- Ta<sub>2</sub>IrGa<sub>3</sub> (space group P6<sub>3</sub>/mmc), neutral V<sub>Ga</sub>, 36-atom cell: r2SCAN+SOC (remark: doubtful: the average over energy may be far from the value at the Fermi level itself, and can even change the other way) DOS near E<sub>F</sub> (about ±0.4 eV) 0.488 states/eV per atom
- YRuCo<sub>2</sub>Ga<sub>4</sub> (space group R-3m), Zn<sub>Ga</sub> (13-fold site), 1 in 16: HISS DOS near E<sub>F</sub> (about ±0.4 eV) 0.314 states/eV per atom
- RuPtAl<sub>2</sub> (space group P4/mmm): DFT-HSE06 DOS near E<sub>F</sub> (about ±0.4 eV) 0.117 states/eV per atom
- TiNbCo<sub>5</sub>Al (space group Pmm2), neutral Nb<sub>Ti</sub>, 32-atom cell: DFT-r2SCAN DOS near E<sub>F</sub> (about ±0.4 eV) 0.707 states/eV per atom
- Ta<sub>3</sub>Ir (space group Pm-3n): DFT-r2SCAN DOS near E<sub>F</sub> (about ±0.4 eV) 0.482 states/eV per atom
- TiCu6Al6 (space group C2/m), neutral Ti-on-Cu antisite (site 2 of 2), 26-atom cell: DFT-HSE06 DOS near E<sub>F</sub> (about ±0.4 eV) 0.286 states/eV per atom
- half-Heusler MgNiSb (space group F-43m), In<sub>Mg</sub>, 1 in 8: DFT-PBEsol DOS near E<sub>F</sub> (about ±0.4 eV) 0.436 states/eV per atom
- SrCu<sub>3</sub> (space group R-3m), Au<sub>Cu</sub> (site 1 of 2), 1 in 24: BEEF-vdW DOS near E<sub>F</sub> (about ±0.4 eV) 0.385 states/eV per atom
- ordered PdGe<sub>0.5</sub>Si<sub>0.5</sub> (space group P4mm), Ag<sub>Pd</sub> (10-fold site), 1 in 16: DFT-r2SCAN DOS near E<sub>F</sub> (about ±0.4 eV) 0.300 states/eV per atom
- Mg<sub>6</sub>LaCu<sub>2</sub> (space group P4/mmm), Mn<sub>Cu</sub>, 12.5% Mn: DFT-PBEsol (remark: doubtful: the k-mesh, or the interpolation on it, may be too coarse) DOS near E<sub>F</sub> (about ±0.4 eV) 0.575 states/eV per atom, spin polarisation near the Fermi level -6.36 %
- BaMn<sub>2</sub>As<sub>2</sub>O (space group P4/mmm): MGGAC DOS near E<sub>F</sub> (about ±0.4 eV) 0.365 states/eV per atom, highest spin magnetic moment among all atomic sites 3.891 μB
- TaW<sub>3</sub>N<sub>4</sub> (space group P-6m2): HSEsol DOS near E<sub>F</sub> (about ±0.4 eV) 0.354 states/eV per atom
- PtPdNi<sub>6</sub> (space group P4/mmm), In<sub>Pd</sub>, 1 in 4: DFT-r2SCAN DOS near E<sub>F</sub> (about ±0.4 eV) 1.022 states/eV per atom, spin polarisation near the Fermi level -68.63 %, total spin magnetic moment of the cell 20.21 μB, highest spin magnetic moment among all atomic sites 0.849 μB
- Mg<sub>7</sub>Sn (space group I4/mmm), Al<sub>Sn</sub>, 1 in 9: TPSS DOS near E<sub>F</sub> (about ±0.4 eV) 0.394 states/eV per atom
- cubic Laves phase LaAl2 (space group Fd-3m): DFT-PBEsol DOS near E<sub>F</sub> (about ±0.4 eV) 0.577 states/eV per atom
- Ag3Cu4 (space group I4mm), Zn substituting for Cu (site 2 of 4), 25% Zn: LDA (VWN) DOS near E<sub>F</sub> (about ±0.4 eV) 0.298 states/eV per atom
- LiO<sub>8</sub> (space group P-1), Mg<sub>Li</sub>, 1 in 4: HSE06+D3(BJ) (remark: doubtful: a missing or small moment may come from starting with too little spin, or none) DOS near E<sub>F</sub> (about ±0.4 eV) 0.182 states/eV per atom
- TaSn<sub>3</sub>S<sub>4</sub>Se<sub>4</sub> (space group Pm), Te<sub>Se</sub> (site 1 of 3), 1 in 8: r2SCAN+D3(BJ)+SOC DOS near E<sub>F</sub> (about ±0.4 eV) 0.231 states/eV per atom
- TiCo<sub>2</sub>Cu (space group P4/mmm), neutral Co<sub>Ti</sub>, 32-atom cell: DFT-PBEsol DOS near E<sub>F</sub> (about ±0.4 eV) 0.810 states/eV per atom, spin polarisation near the Fermi level -62.00 %, total spin magnetic moment of the cell 10.53 μB, highest spin magnetic moment among all atomic sites 1.986 μB
- ordered SrPd<sub>2</sub>P<sub>1.5</sub>Sb<sub>0.5</sub> (space group P-4m2), neutral V<sub>Pd</sub> (site 3 of 3), 30-atom cell: DFT-HSE06 DOS near E<sub>F</sub> (about ±0.4 eV) 0.381 states/eV per atom
- SnSTe (space group R3m): SCAN DOS near E<sub>F</sub> (about ±0.4 eV) 0.254 states/eV per atom
- CrFe<sub>2</sub>GaC (space group P4/mmm), neutral Fe<sub>Cr</sub>, 30-atom cell: DFT-r2SCAN DOS near E<sub>F</sub> (about ±0.4 eV) 0.675 states/eV per atom, spin polarisation near the Fermi level -32.20 %, total spin magnetic moment of the cell 38.8 μB, highest spin magnetic moment among all atomic sites 2.255 μB
- TiRh<sub>3</sub> (space group Pm-3m), Y<sub>Ti</sub>, 25% Y: DFT-PBEsol DOS near E<sub>F</sub> (about ±0.4 eV) 0.926 states/eV per atom
- Mg<sub>5</sub>RhAg (space group P4/mmm), Pd<sub>Rh</sub>, 1 in 4: BEEF-vdW DOS near E<sub>F</sub> (about ±0.4 eV) 0.424 states/eV per atom
- Hf2NbS3Te3 (space group P3m1), Ta substituting for Nb, 1 in 4: HSE06+D3(BJ) DOS near E<sub>F</sub> (about ±0.4 eV) 0.343 states/eV per atom
- CaHfIr (space group P4/nmm), Ta<sub>Hf</sub>, 1 in 8: DFT-PBEsol DOS near E<sub>F</sub> (about ±0.4 eV) 0.877 states/eV per atom
- SrRh<sub>4</sub>Ga<sub>6</sub> (space group P-6m2): DFT-PBEsol DOS near E<sub>F</sub> (about ±0.4 eV) 0.428 states/eV per atom
- MnCrIr<sub>6</sub> (space group P-6m2): DFT-PBEsol DOS near E<sub>F</sub> (about ±0.4 eV) 0.876 states/eV per atom, spin polarisation near the Fermi level 32.10 %, Voigt–Reuss–Hill shear modulus 180.1 GPa, VRH-averaged elastic modulus E 458.9 GPa, frequency of the highest optical mode at Γ in the computed cell 246.9 cm-1, highest spin magnetic moment among all atomic sites 2.115 μB
- PdBr<sub>2</sub> (space group P4<sub>2</sub>/mnm), Se<sub>Br</sub>, 25% Se: rev-vdW-DF2 DOS near E<sub>F</sub> (about ±0.4 eV) 0.621 states/eV per atom
- Ti<sub>6</sub>NbMoC<sub>4</sub> (space group R3m), neutral Nb<sub>Ti</sub> (site 2 of 2), 24-atom cell: DFT-r2SCAN DOS near E<sub>F</sub> (about ±0.4 eV) 0.681 states/eV per atom
- Sr<sub>2</sub>Cu<sub>2</sub>Zn (space group C2/m): DFT-HSE06 DOS near E<sub>F</sub> (about ±0.4 eV) 0.432 states/eV per atom, Voigt–Reuss–Hill shear modulus 15.84 GPa, VRH-averaged elastic modulus E 40.31 GPa, ν<sub>H</sub> 0.272, isotropic aggregate V<sub>P</sub> 3.272 km/s, transverse elastic wave velocity in the polycrystal 1.830 km/s
- D022 VPd<sub>3</sub>: LDA+SOC DOS near E<sub>F</sub> (about ±0.4 eV) 0.989 states/eV per atom, highest spin magnetic moment among all atomic sites 0.035 μB